Simulation summary

a free-standing (100) film of 6 cation layers cut from brookite (Pbca) TiO2, indexed on a 9.2 × 5.4 × 5.1 Å cell, with 1 × (O replaced by 2 F) on each face per 28 Å² cell / r2SCAN+rVV10 (remark: not checked against measurements) / mean cation Bader charge in cation layer 1 (counted from the surface, mean of both faces) 2.33 e / mean cation Bader charge in cation layer 2 (counted from the surface, mean of both faces) 2.35 e / mean cation Bader charge in cation layer 3 (counted from the surface, mean of both faces) 2.35 e
homoepitaxial Mo adatom at a close-packed step of Mo(110), Ti solute atoms sitting in every other site of the step edge / transition-state theory on RPBE with PBEsol's prefactor (remark: the same calculation in r2SCAN+rVV10 missed its lab check on barriers; the adatom is metastable, as it's lower once it enters or rearranges the surface; the added element's arrangement is assumed) / rate per path of descending the step by a hop (25 °C) 9.2e-24 s⁻¹ / rate per path of descending the step by a hop (100 °C) 1.3e-16 s⁻¹ / rate per path of descending the step by a hop (250 °C) 1.8e-08 s⁻¹ / rate per path of descending the step by a hop (400 °C) 0.00058 s⁻¹